Computed values

Within r2SCAN meta-GGA, V_{Ge}[0] (site 9 of 10) in Ge5Sn [P1] (36-atom simulation cell) is found to have a mean outward relaxation of the nearest neighbours around the defect of -0.408 Å and a max. displacement of host atoms of 0.475 Å.
The (001) surface of C4Sc2Ta3 [C2/m] (20.6-Å-thick slab) was studied in DFT (PBEsol), where its surface energy γ equals 1.77 J/m2.
Ge2IrSiSr [Fmm2] was studied in PET-MAD-S 1.6 (machine-learned potential), where its average volume per atom equals 19.5 Å³ per atom.
Within DFT (PBEsol), BeS2Zn [I-42d] is found to have a C13 of 66.68 GPa, a C33 of 125.3 GPa, a C44 of 62.25 GPa, a ν_H of 0.271, a longitudinal sound velocity v_l (polycrystalline) of 6.598 km s⁻¹ and a transverse sound velocity v_t of the polycrystalline aggregate of 3.698 km s⁻¹.
NbPd7 [Fmmm] was studied in r2SCAN meta-GGA (remark: doubtful), where its density of states within about 0.4 eV of the Fermi energy equals 0.600 states/eV per atom.
Sn substituting for Bi (11-fold site) in Au4AgIn3Bi2 [P3m1] (1 in 6) was studied in DFT (PBEsol), where its length of lattice vector a equals 4.459 Å, its c-axis lattice parameter equals 13.61 Å, its mean distance between the dopant and its 11 nearest neighbours equals 3.104 Å and its per-atom volume change ΔV/V_0 equals -0.953 %.
Within r2SCAN+D3(BJ)-ATM, the (100) surface of TaNbWSi6 [Fmm2] (9.2 Å film) is found to have a WF of 4.04 eV.
Ge_{Bi} (site 2 of 5) in Bi5S4SbTe5 [Cm] (doped with 20% germanium) was studied in HSE06+D3(BJ), where its calculated largest spacing between adjacent energy levels near the Fermi level equals 0.300 eV and its calculated HOMO-LUMO gap equals 0.000 eV.
Within r2SCAN meta-GGA, a neutral W vacancy (site 2 of 2) in hP16-WB3 [P63/mmc] (48-atom cell) is found to have a density of states within about 0.4 eV of the Fermi energy of 0.136 states/eV per atom.
baddeleyite-type TiO2 [P21/c] was studied in DFT (PBEsol), where its formation energy per atom equals -3.09 eV per atom. Experimentally, TiO2 (rutile, P42/mnm) has a formation enthalpy of -944.75 kJ/mol (298 K).
Ba3NiRu2Ir3Sb5As [P1] was studied in PET-OMat-S (machine-learned potential), where its bulk elastic modulus equals 61 GPa.
Within r2SCAN meta-GGA, the (11-20) surface of Ir3Co4 [R3m] (5.2 Å film) (remark: doubtful) is found to have a surface energy γ of 2.65 J/m2.
Ca_{Ba} in barium cadmium pyrophosphate [P-1] (1/4 substitution) was studied in r2SCAN meta-GGA, where its length of lattice vector a equals 5.681 Å, its unit-cell parameter b equals 6.977 Å, its c-axis lattice parameter equals 7.552 Å, its mean distance between the dopant and its 10 nearest neighbours equals 2.752 Å and its per-atom volume change ΔV/V_0 equals -2.206 %.
Within r2SCAN meta-GGA, Al4CoCu4NiPt2Ta4 [I-42m] is found to have a density of states within about 0.4 eV of the Fermi energy of 0.378 states/eV per atom and an energy relative to the composition-weighted average of Ta2PtNiCu2Al2 and Ta2PtCoCu2Al2 in their P-4m2 forms of -0.296 meV/atom.
Cd_{Al} in Heusler AlCo2Ta (1/8 substitution) was studied in HSE06 hybrid DFT, where its density of states within about 0.4 eV of the Fermi energy equals 0.313 states/eV per atom, its net spin magnetic moment per cell equals 15.8 μ_B and its largest on-site spin moment equals 1.396 μ_B.
cesium hexafluoroaurate [R-3m] was studied in HSE12, where its calculated direct band gap equals 5.319 eV.
Li3Nb2VCo3Al3 [Cc] was studied in PET-OMat-S (machine-learned potential), where its Voigt–Reuss–Hill shear modulus equals 64.70 GPa, its E_VRH equals 164.5 GPa, its maximum zone-centre phonon frequency ω_max of the modelled cell equals 505.2 cm⁻¹, its ν_H equals 0.272, its longitudinal sound velocity v_l (polycrystalline) equals 6.174 km s⁻¹ and its transverse sound velocity v_t of the polycrystalline aggregate equals 3.457 km s⁻¹.
Within DFT-LDA, the (010) surface of HOSY [P21/m] (7.7-Å-thick slab) is found to have a calculated bandgap of 2.70 eV.
V_{Na}[0] in F6Na2Ru [P-31m] (27-atom simulation cell) was studied in DFT (PBEsol), where its density of states within about 0.4 eV of the Fermi energy equals 0.454 states/eV per atom, its spin polarisation near the Fermi level equals -99.89 %, its net spin magnetic moment per cell equals 7 μ_B and its largest on-site spin moment equals 1.407 μ_B.
The (100) surface of CrFrK2O4 [I-42m] (6.4-Å-thick slab) was studied in HSE06 hybrid DFT (remark: doubtful: it includes the strain energy of another functional's geometry), where its surface energy γ equals 0.26 J/m2.
Within rVV10, a sheet of SiC [R3m] (3 layers) is found to have a cleavage energy of 0.51 J/m2.
Within r2SCAN meta-GGA, Mn_{Cu} (site 1 of 4) in ζ-Cu10Sn3 [P63/m] (1/20 substitution) is found to have a substitution energy of 0.11 eV.
Rh_{Si} (4-fold site) in gamma-silicon nitride (doped with 4.17% rhodium) was studied in r2SCAN meta-GGA, where its net spin magnetic moment per cell equals 1 μ_B and its largest on-site spin moment equals 0.532 μ_B.
Within mBEEF, Mo substituting for Sc in ScZrS [P4/nmm] (1 in 8) is found to have a density of states within about 0.4 eV of the Fermi energy of 0.756 states/eV per atom.
Within HSE06 hybrid DFT, the (11-20) surface of Be2Hf [P6/mmm] (3.8-Å-thick slab) is found to have a WF of 4.24 eV.
Li2MgS3SeSi [Cm] was studied in HSE06 hybrid DFT, where its energy relative to the composition-weighted average of MgLi2SiS4 and MgLi2SiSe4 in their I-42m forms equals 3.609 meV/atom.
Within OFR2, Os substituting for Fe in SrRuFeO6 [P312] (1 in 6) (remark: doubtful: the moment doesn't fit the electron count, so bands are partly filled on this k-mesh) is found to have a net spin magnetic moment per cell of 17.74 μ_B and a largest on-site spin moment of 1.973 μ_B.
A neutral As vacancy in BaCa2As2O8 [R-3] (26-atom cell, from the pure elements) was studied in optB88-vdW (remark: doubtful: it includes the strain energy of another functional's geometry), where its formation energy E_f equals 7.77 eV.
O4SbV [P21/c] was studied in PBEsol+DMFT (remark: not the ground state), where its maximum long-time d-shell magnetic moment in the paramagnetic phase equals 1.924 μ_B and its largest instantaneous d-electron local moment equals 2.149 μ_B.
C_{i}[0] in Mo2V [I4/mmm] (27-atom simulation cell, Mo-rich chemical potentials) was studied in BEEF-vdW (remark: doubtful: it includes the strain energy of another functional's geometry), where its formation energy E_f equals 0.52 eV.
Within HSE12s, AuMnZn2 [I-4m2] is found to have a density of states within about 0.2 eV of the Fermi energy of 0.246 states/eV per atom, a spin polarisation near the Fermi level of -12.79 % and a largest on-site spin moment of 4.512 μ_B.
Within HSE06 hybrid DFT, the (010) surface of CdCu2GeS3Se [Cm] (11.7-Å-thick slab) is found to have a calculated bandgap of 2.01 eV.